DFT results

| compound | space group | system | functional | average distance between the defect Cl atom and 2 neighboring Zr atoms [Å] |
|---|---|---|---|---|
| monoclinic ZrO2 | P2_1/c, no. 14 | Cl-for-O substitution, charge state +1, 3-fold coordinated O site, C1 symmetry | HSE06 at r2SCAN's lattice | 2.428 |